rev-vdW-DF2 predicts that SbSBr (P3m1, trigonal) has a formation enthalpy of -0.58 eV/atom.
r²SCAN gives CuPd2Mn (Fm-3m, cubic) a mass density of 9.795 g/cm³, a ⟨d_NN⟩ of 2.632 Å, a lattice constant a of 6.079 Å and an average Mn-site bond length (8 nearest neighbors) of 2.632 Å.
r²SCAN predicts that Nb2AlTiO8 (C222, orthorhombic) has a formation enthalpy of -3.02 eV/atom.
HSE predicts that BiGaCdSe (R3m, rhombohedral) has a volume of 30.5 Å^3/atom.
LDA predicts that Al2In2P3As (R3m, rhombohedral) has a volume of 23.0 Å^3/atom.
LAK gives GaBAsSb (Cc, monoclinic) a computed minimum direct band gap of 0.867 eV.
vdW-DF-C09 predicts that MgBaSbF (P4/nmm, tetragonal) has a volume of 25.4 Å^3/atom.
PBEsol+DMFT gives CaVPt2Sn (I-4m2) a computed energy band gap of 0.00 eV.
PET-OMat-S (machine-learned potential) gives AlRbGeBr6 (P312, trigonal) a modulus of rigidity (Hill average) of 5.28 GPa, an aggregate Young's modulus Y (VRH) of 14.03 GPa, a C11 of 26.55 GPa, a C12 of 16.24 GPa, a C13 of 7.15 GPa and a C33 of 16.43 GPa.
DD-PBE0 predicts that ZrGeO4 (Cmmm) (+3% biaxial strain in the (001) plane) has a computed energy band gap of 3.43 eV.
HISS predicts that alpha-Ga2O3 (biaxially strained by -1.2% in the (10-10) plane) has a computed minimum direct band gap of 6.190 eV. When unstrained Ga2O3 (α (corundum), R-3c) is measured, the smallest direct gap is 5.3 eV.
r²SCAN+D3(BJ) predicts that TiP2O6F2 (P-3) has a volume of 12.8 Å^3/atom.